Computed values

SiHI2 adsorbed on a silicon-terminated Mo3Si(110) slab precovered with 8.9 chlorine atoms per nm², surface cell area 1.35 nm² | rev-vdW-DF2 (remark: the surface itself rearranges) | shortest Si(adsorbate)–Si(surface) bond length 2.42 angstrom | r_max(I–Si), adsorbate-internal bonds 2.47 angstrom | Si–H bond length in the adsorbate 1.49 angstrom
SiH3SiH2 adsorption on NiSi(111) terminated by both Ni and Si, bearing 1.9 preadsorbed ethylcyclopentadienyl ligands per nm², surface cell area 1.54 nm² | rev-vdW-DF2 | shortest Si(adsorbate)–Si(surface) bond length 2.37 angstrom | r_max(Si–H), adsorbate-internal bonds 1.51 angstrom | Si–Si bond length in the adsorbate 2.36 angstrom
SiI2 on nickel-terminated δ-Ni2Si(100) (axes b < a < c) with a pre-existing silicon coverage of 13.4 atoms per nm², surface cell area 1.05 nm² | rev-vdW-DF2 (remark: the surface itself rearranges) | shortest Si(adsorbate)–Si(surface) bond length 2.37 angstrom | I–Si bond length in the adsorbate 2.52 angstrom
SiH2CH3 adsorbed on a silicon-terminated NbSi2(10-12) slab precovered with 9.1 chlorine atoms per nm², surface cell area 1.53 nm² | rev-vdW-DF2 (remark: the surface itself rearranges; the layer rearranges into a higher form than its reference, and a lower one may exist; the layer has a lower arrangement that the search missed; the search may have missed a lower arrangement of the layer; may include a further rebuilding of the surface) | shortest Si(adsorbate)–Si(surface) bond length 2.37 angstrom | C–H bond length in the adsorbate 1.10 angstrom | C–Si bond length in the adsorbate 1.88 angstrom | r_max(Si–H), adsorbate-internal bonds 1.50 angstrom
SiH2F/ZrSi2(021) (c < a < b setting, Si-terminated) | rev-vdW-DF2 | shortest Si(adsorbate)–Si(surface) bond length 2.31 angstrom | shortest interfacial Si–Zr bond, adsorbate Si to surface Zr 2.98 angstrom | shortest interfacial H–Zr bond, adsorbate H to surface Zr 2.14 angstrom | F–Si bond length in the adsorbate 1.61 angstrom | r_max(Si–H), adsorbate-internal bonds 1.56 angstrom
SiH3SiHSiH3 adsorbed on Si-terminated NiSi2(111) precovered with 15.6 Si per nm², 1.15 nm² cell | rev-vdW-DF2 (remark: the surface itself rearranges; the layer rearranges into a lower form than its reference) | shortest Si(adsorbate)–Si(surface) bond length 2.35 angstrom | r_max(Si–H), adsorbate-internal bonds 1.50 angstrom | Si–Si bond length in the adsorbate 2.35 angstrom
SiCl adsorbed on Si-terminated TaSi2(10-12) precovered with 11.8 Si per nm², 1.53 nm² cell | rev-vdW-DF2 (remark: the surface itself rearranges; the layer rearranges into a higher form than its reference, and a lower one may exist) | shortest Si(adsorbate)–Si(surface) bond length 2.31 angstrom | Si–Cl bond length in the adsorbate 2.09 angstrom